First-principles data

- K₂PBr₅ (I4mm): r2SCAN heat of formation -1.26 eV/atom
- indium tin antimonide (InSnSb) (F4̄3m): r2SCAN heat of formation 0.23 eV/atom
- Y-Co-Rh-Sn compound Y₂Co₂RhSn (C2/m): PBEsol heat of formation -0.45 eV/atom
- PoAlGaSe₄ (I4̄): SCAN+rVV10 heat of formation -0.58 eV/atom
- Y₄CS₂ (Cmmm): r2SCAN+SOC heat of formation -1.57 eV/atom
- Pt-Zn-Ga compound PtZn₂Ga (P4/mmm): vdW-DF3-opt1 heat of formation -0.32 eV/atom
- Ba-Sr-Mg-Bi compound Ba₂SrMg₂Bi₄ (C2/m): r2SCAN+rVV10 heat of formation -0.92 eV/atom
- In₂C₃N₆ (R32): HSE06 heat of formation 0.13 eV/atom
- zirconium carbide (Zr₃C₂) (P3̄m1): RPA@r2SCAN heat of formation -0.84 eV/atom
- niobium tungsten carbide (NbW₂C₂) (R3̄m): OFR2 heat of formation -0.28 eV/atom
- ordered Hf₀.₅Ti₀.₅GeO₄ (Pmmm): PBEsol heat of formation -2.47 eV/atom
- CsAsTe₂ (R3m): PBEsol+D3(BJ) heat of formation -0.48 eV/atom
- GaAl₂BAs₄ (Pmm2): r2SCAN heat of formation -0.33 eV/atom
- ordered ZrSi₀.₅Ge₀.₅ (Pmn2₁): PET-MAD-S 1.6 (machine-learned potential) heat of formation -0.93 eV/atom
- molybdenum aluminum antimonide (MoAlSb) (I4mm): HSE06 (remark: doubtful: it includes the strain energy of another functional's geometry) heat of formation -0.22 eV/atom
- SrN (strontium mononitride) (C2/m): PET-OMAD-S (machine-learned potential) heat of formation -0.65 eV/atom